Computed values

When C₂₄H₁₆Cu₄N₃₀ [P-1] is calculated with r2SCAN+rVV10 shifted to the HSE06 gap, the computed absorption onset energy minus bandgap is 0.10 eV, the E_onset (direct absorption, α = 10/μm) is 2.73 eV, the absorption coefficient at 589 nm from direct transitions is 1.4 per μm and the ideal solar conversion efficiency of a 0.5 micron thick PV cell without phonon-assisted absorption is 19.4 %.